formula & system & theory & remark & result \\
\hline
gas-phase reaction YI3 + NH3 → YI2(NH2) + HI & - & ωB97M(2)//PBE0-D3(BJ) & not checked against measurements & ΔH$_{rxn}$ at 298 K 101.5 kJ/mol \\
gas-phase reaction HfCp2Cl2 + Si(OH)(CH3)(OSiH3)2 → Hf(OSi(CH3)(OSiH3)2)CpCl2 + CpH & second reactant: a molecular model of a silanol beside a methyl; surface modeled: a low-k organosilicate & PBE0-D3(BJ)//ωB97X-D3(BJ) & not checked against measurements & Δ$_r$H(298 K) -23.9 kJ/mol \\
gas-phase reaction B(OiPr)3 + HF → BF(OiPr)2 + iPrOH & - & CCSD(T)//PBE0-D3(BJ) & not checked against measurements & ΔH$_{rxn}$ at 298 K -6.8 kJ/mol \\
gas-phase reaction Sn(dmamp)2 + NH3 → Sn(NH2)(dmamp) + Hdmamp & dmamp: 1-dimethylamino-2-methyl-2-propoxo & PBE0-D3(BJ) & not checked against measurements & ΔH$_{rxn}$ at 298 K 75.7 kJ/mol; entropy change of the reaction at 298 K and 1 bar 60 J/(mol K) \\
the gas-phase reaction AlH2Br → AlH2 + Br & - & CCSD(T)//PBE0-D3(BJ) & not checked against measurements & Δ$_r$H(298 K) 432.3 kJ/mol \\
gas-phase reaction RuF3 + H2 → RuHF2 + HF & - & ωB97M-V//PBE0-D3(BJ) & not checked against measurements & ΔH$_{rxn}$ at 298 K -49.4 kJ/mol; Gibbs energy change on reaction at 298 K and 1 bar -54 kJ/mol; Gibbs energy change on reaction at 500 K and 1 bar -58 kJ/mol; Gibbs energy change on reaction at 700 K and 1 bar -60 kJ/mol \\
addition reaction CrO$_2$Cl$_2$ + HCl → CrO(OH)Cl$_3$ in the gas phase & - & CCSD(T)//ωB97X-D3(BJ) & not checked against measurements; a large T1 diagnostic & Δ$_r$H(298 K) 103.8 kJ/mol \\
the gas-phase reaction Zr(MeCp)2Me(OMe) + NH3 → Zr(MeCp)Me(NH2)(OMe) + MeCpH & - & r2SCAN-D4//PBE0-D3(BJ) & not checked against measurements & ΔH$_{rxn}$ at 298 K 83.0 kJ/mol \\
gas-phase reaction Nb((CH3)3CN)(N(CH3)2)3 → Nb((CH3)3CN)(CH3NCH2)(N(CH3)2) + HN(CH3)2 & - & r2SCAN+rVV10//PBE0-D3(BJ) & not checked against measurements & Δ$_r$H(298 K) 231.9 kJ/mol \\
gas-phase reaction Al(CH3)3 + cyclo[NHSiH2NHSiH2] → Al(cyclo[NSiH2NHSiH2])(CH3)2 + CH4 & second reactant: a molecular model of a silazane ring of two Si; surface modeled: silicon nitride & PW6B95-D3(BJ)//ωB97X-D3(BJ) & not checked against measurements; a structure keeps a stray imaginary mode & Δ$_r$H(298 K) -125.5 kJ/mol \\
gas-phase reaction AlMe2(OiPr) + NH3 → AlMe(NH2)(OiPr) + CH4 & - & PBE0-D3(BJ) & not checked against measurements & ΔH$_{rxn}$ at 298 K -88.0 kJ/mol; entropy change of the reaction at 298 K and 1 bar -14 J/(mol K) \\
gas-phase ligand-exchange reaction MoF$_6$ + SiH$_3$N(CH$_3$)$_2$ → Mo(N(CH$_3$)$_2$)F$_5$ + SiH$_3$F & - & CCSD(T)//ωB97X-D3(BJ) & not checked against measurements & Δ$_r$H(298 K) -120.4 kJ/mol \\
homogeneous gas reaction GeCl$_2$ + H → GeCl + HCl (abstraction by H) & - & CCSD(T)//ωB97X-D3(BJ) & - & Δ$_r$H(298 K) -29.6 kJ/mol \\
gas-phase abstraction Rh(cod)Cp + OH → Rh(cyclo[CH2CH2CHCHCH2CHCHCH])Cp + H2O & cod: 1,5-cyclooctadiene & ωB97M-V//ωB97X-D3(BJ) & this method missed its lab check on transition metals' reaction enthalpies & Δ$_r$H(298 K) -118.5 kJ/mol; reaction free energy ΔG at 100 °C and 1 bar -124.6 kJ/mol; reaction free energy ΔG at 200 °C and 1 bar -126.4 kJ/mol; reaction free energy ΔG at 300 °C and 1 bar -128.2 kJ/mol; reaction free energy ΔG at 400 °C and 1 bar -130.1 kJ/mol \\
the gas-phase abstraction PtCl2(CO)2 + CH3 → PtCl(CO)2 + CH3Cl & - & PW6B95-D3(BJ)//ωB97X-D3(BJ) & the same calculation in ωB97M-V missed its lab check on transition metals' reaction enthalpies; strong spin-orbit coupling is left out & Δ$_r$H(298 K) -35.7 kJ/mol \\
gas-phase reaction ZnH(NiPr2) → ZnH2 + iPrN=CMe2 & - & CCSD(T)//PBE0-D3(BJ) & not checked against measurements & ΔH$_{rxn}$ at 298 K 113.6 kJ/mol \\
gas-phase reaction NiI2 → NiI + I & - & r2SCAN-D4//PBE0-D3(BJ) & not checked against measurements; spin-orbit coupling is treated only roughly & Δ$_r$H(298 K) 284.7 kJ/mol \\
gas-phase reaction CH3CH2CH2N(CH3)CH3 → CH3N(CH2)CH3 + C2H5 & - & PBE0-D3(BJ) & not checked against measurements & Δ$_r$H(298 K) 317.4 kJ/mol; Δ$_r$S(298 K, 1 bar) 200 J/(mol K) \\
gas-phase reaction Al(N(CH3)2)(C2H5)2 → Al(N(CH3)2)(C2H5)(CH2) + CH3 & - & ωB97M-V//PBE0-D3(BJ) & not checked against measurements & Δ$_r$H(298 K) 343.7 kJ/mol \\
the gas-phase reaction ZrCpCl3 → ZrCpCl2 + Cl & - & ωB97M-V//PBE0-D3(BJ) & not checked against measurements & Δ$_r$H(298 K) 457.5 kJ/mol \\
metathesis reaction Rh(CH$_2$CHCH$_2$)$_3$ + BH$_3$ → RhH(CH$_2$CHCH$_2$)$_2$ + BH$_2$CH$_2$CHCH$_2$ in the gas phase & - & PW6B95-D3(BJ)//ωB97X-D3(BJ) & not checked against measurements & Δ$_r$H(298 K) 0.4 kJ/mol \\
gas-phase reaction Ga(iPr)3 + NH3 → Ga(iPr)2(NH2) + C3H8 & - & r2SCAN-D4//PBE0-D3(BJ) & not checked against measurements & ΔH$_{rxn}$ at 298 K -78.9 kJ/mol \\
gas-phase reaction HfCl3(OtBu) → HfCl3(OH) + Me2C=CH2 & - & PBE0-D3(BJ) & not checked against measurements & ΔH$_{rxn}$ at 298 K 87.5 kJ/mol; entropy change of the reaction at 298 K and 1 bar 186 J/(mol K) \\
gas-phase reaction Al(CH3CH(CH3)O)(CH3)2 + Si(NH2)4 → Al(CH3)2(NH2) + Si(NH2)3(OCH(CH3)2) & second reactant: a molecular model of an amino group; surface modeled: silicon nitride & ωB97M-V//ωB97X-D3(BJ) & not checked against measurements; the pair has a much lower bound form, so the molecule may stay on the site instead & Δ$_r$H(298 K) -4.4 kJ/mol; reaction free energy ΔG at 100 °C and 1 bar -5.6 kJ/mol; reaction free energy ΔG at 200 °C and 1 bar -6.1 kJ/mol; reaction free energy ΔG at 300 °C and 1 bar -6.7 kJ/mol; reaction free energy ΔG at 400 °C and 1 bar -7.3 kJ/mol \\